Simulation summary

CrCo7 (P-6m2) by TM (remark: doubtful: it includes the strain energy of another functional's geometry) => energy of formation 0.05 eV/atom
Sn2Mg2SSe3 (P3m1) by PET-OMAD-S (machine-learned potential) => lowest optical phonon at the zone centre (negative if imaginary) -26.66 cm⁻¹
L21 CrNi2Al by PBEsol => volume 11.7 Å³/atom
trigonal In3PAsSb (P3m1) by PBEsol => volume 29.3 Å³/atom